When Ta_Os in OsRb2F2Br4 [C2/m] (site fraction 1/4) is calculated with MS-PBEl (remark: doubtful: the moment doesn't fit the electron count, so bands are partly filled on this k-mesh), the total magnetic moment per cell is 6.62 μB and the highest spin magnetic moment among all atomic sites is 1.567 μB.
When a neutral Ti vacancy in TiWRu3Co3 [P4mm] (32-atom cell, from the pure elements) is calculated with r2SCAN+rVV10, the E_form is 4.39 eV.
When a (11-20)-oriented surface of RbGeSbBr6 [P312] (7.2 Å thin film) is calculated with HSE06, the calculated VBM–CBM gap is 3.40 eV.
We ran LDA on Ga3AlN4 [I-42m] and found that its calculated largest energy gap near the Fermi level is 2.508 eV and its calculated energy gap between occupied and unoccupied states is 2.508 eV. Experimentally, Al0.25Ga0.75N (alloy, amorphous) has an optical gap of 4.1 eV (film, from transmission cutoff near 300 nm, UV-visible transmission).